CrPdO4(110) surface (space group I41md, tetragonal), slab thickness = 8.9 Å
functional: MGGAC
magnetic moment per atom: 0.17 μ_B/atom

NiCo3(100) surface (space group Pmmn, orthorhombic), slab thickness = 7.9 Å
functional: DFT-PBEsol
magnetic moment per atom: 1.44 μ_B/atom

GaIrFe (space group P-62m, hexagonal)
functional: DFT-r2SCAN
magnetic moment per atom: 1.15 μ_B/atom

perovskite NiGdO3(100) surface (space group Pnma, orthorhombic), slab thickness = 10.9 Å
functional: DFT-r2SCAN
magnetic moment per atom: 1.60 μ_B/atom

Cs2LiFeCl6, (110) film, about 14 Å thick, with I for the outermost Cl
functional: DFT-r2SCAN
magnetic moment per atom: 0.47 μ_B/atom

Sn2Gd(010) surface (space group Cmcm, orthorhombic), slab thickness = 8.1 Å
functional: DFT-PBEsol
magnetic moment per atom: 2.38 μ_B/atom

CuTiHf, (110) thin film, ≈11 Å thick, Cu → Au substitution at the outermost Cu sites
functional: DFT-HSE06
magnetic moment per atom: 0.27 μ_B/atom

GaIrRuV (space group F-43m, cubic)
functional: vdW-DF-cx
magnetic moment per atom: 0.24 μ_B/atom

Ni3Pt(100) surface (space group I4/mmm, tetragonal), slab thickness = 7.2 Å
functional: HSEsol
remark: doubtful: the cells may be in different spin or electronic states, so their differences needn't come from the stated change
magnetic moment per atom: 0.82 μ_B/atom

CoMg3F8 (space group C2/m, monoclinic)
functional: DFT-r2SCAN
magnetic moment per atom: 0.25 μ_B/atom

Co4W (space group I4/m, tetragonal)
functional: MS0
magnetic moment per atom: 1.05 μ_B/atom

IrRb4O4(010) surface (space group C2/m, monoclinic), slab thickness = 12.9 Å
functional: HSE03
magnetic moment per atom: 0.33 μ_B/atom

Ga2NiRh3 (space group P-3m1, trigonal)
functional: DFT-r2SCAN
magnetic moment per atom: 0.30 μ_B/atom

WNi4 (space group C2/m)
functional: DFT-r2SCAN
magnetic moment per atom: 0.49 μ_B/atom

half-Heusler ErAuSn (space group F-43m)
functional: r²SCAN+SOC
magnetic moment per atom: 0.95 μ_B/atom

Ru2ScLaO6 (space group R3, rhombohedral)
functional: DFT-PBEsol
magnetic moment per atom: 0.20 μ_B/atom

Ru2GdB2(010) surface (space group Fddd, orthorhombic), slab thickness = 6.7 Å
functional: PBEsol+SOC
magnetic moment per atom: 1.39 μ_B/atom

BaSrRu2O6 (space group Imm2)
functional: SCAN
magnetic moment per atom: 0.00 μ_B/atom

MoO2 (space group Fm-3m, cubic)
functional: DFT-r2SCAN
magnetic moment per atom: 0.67 μ_B/atom

L21 InAu2Gd(110) surface, slab thickness = 7.3 Å
functional: DFT-HSE06
magnetic moment per atom: 1.84 μ_B/atom

Al4Cr, (101) thin film, thickness ≈ 12 Å, indexed as {215} in the underlying tetragonal cell, Au substituted for the outermost Al
functional: rMS-RPBEl
magnetic moment per atom: 0.41 μ_B/atom

Fe7Co (space group I4/mmm), (100) surface, 5.9 Å film
functional: DFT-r2SCAN
magnetic moment per atom: 2.70 μ_B/atom

AlRuSrO6(11-20) surface (space group P312, trigonal), slab thickness = 10.0 Å
functional: DFT-PBEsol
magnetic moment per atom: 0.06 μ_B/atom

CoAuF6 (space group P-1, triclinic)
functional: HSE12
magnetic moment per atom: 0.50 μ_B/atom